Simulation summary

Compound & Case & Method & Remark & Result \\
\hline
Sr3Ti2O7:Pb (Ruddlesden-Popper structure, 2 Pb in place of Sr per 2 f.u.) & most stable of the configurations tested, unstressed P-1 structure & r²SCAN+rVV10 & not checked against measurements & maximum atomic displacement of O relative to its ideal position 0.35 Å \\
superlattice of alternating (111) layers of perovskite SrTiO3 and SrZrO3 & 1 + 3 cation planes per period, cell relaxed to zero stress, P21/c & r²SCAN+rVV10 & not checked against measurements & maximum atomic displacement of O relative to its ideal position 0.45 Å \\
anatase TiO2 with 2 La for Ti and 1 Mo for Ti in 8 formula units & lowest arrangement found, stress-free, space group P1 & r²SCAN+rVV10 & not checked against measurements; the anatase cell is probably only metastable; the anatase cell is partly reconstructed & maximum atomic displacement of O relative to its ideal position 1.34 Å \\
Sr-site-substituted SrTiO3 in the perovskite structure (3 Ba per 4 f.u.) & lowest arrangement found, (001) film clamped to the lattice of SrVO3, space group P4mm & r²SCAN+rVV10 & not checked against measurements; functionals give different forms of the perovskite cell; for one orientation of the dopants & maximum atomic displacement of O relative to its ideal position 0.09 Å \\
anatase TiO2 with 1 Ga for Ti and 1 Ta for Ti in 16 formula units & lowest arrangement found, stress-free, space group Pmm2 & r²SCAN+rVV10 & not checked against measurements & maximum atomic displacement of O relative to its ideal position 0.05 Å \\
a (111) superlattice of perovskite SrTiO3 and SrHfO3 & 2 and 2 cation planes in turn, stress-free, space group Pc & r²SCAN+rVV10 & not checked against measurements & maximum atomic displacement of O relative to its ideal position 0.43 Å \\
8-formula-unit SrTiO3 perovskite supercell with 1 Ga substituted for Ti and 1 F for O & configuration: lowest-energy found, stress: none, space group: Pm & r²SCAN+rVV10 & not checked against measurements; its symmetry isn't settled & maximum atomic displacement of O relative to its ideal position 0.21 Å; maximum atomic displacement of F relative to its ideal position 0.20 Å \\
anatase polymorph of TiO2 with 2 In and 2 Sb incorporated substitutionally at Ti sites for every 8 formula units & minimum-energy configuration among those examined, symmetry P2221, at zero applied stress & r²SCAN+rVV10 & not checked against measurements & maximum atomic displacement of O relative to its ideal position 0.18 Å \\
perovskite BaTiO3 with 6 Zr for Ti in 8 formula units & one quasi-random cell, stress-free, space group P4mm & r²SCAN+rVV10 & not checked against measurements; its symmetry isn't settled & maximum atomic displacement of O relative to its ideal position 0.11 Å \\
rutile cell of 8 TiO2 formula units in which 1 Al and 1 Ta occupy Ti sites & (110) film, biaxial strain ε = -2%, minimum-energy configuration among those sampled, Cm space group & r²SCAN+rVV10 & not checked against measurements; for one orientation of the dopants & maximum atomic displacement of O relative to its ideal position 0.07 Å \\
Ti-site-substituted SrTiO3 in the perovskite structure (1 Zr per 4 f.u.) & film orientation: (111), biaxial strain: +2%, SG: P1 & r²SCAN+rVV10 & not checked against measurements; for one orientation of the dopants & maximum atomic displacement of O relative to its ideal position 0.36 Å \\
Sr-site-substituted SrTiO3 in the perovskite structure (3 Ba per 4 f.u.) & lowest arrangement found, (001) film at -1% biaxial strain, space group Pm & r²SCAN+rVV10 & not checked against measurements; functionals give different space groups; for one orientation of the dopants & maximum atomic displacement of O relative to its ideal position 0.05 Å \\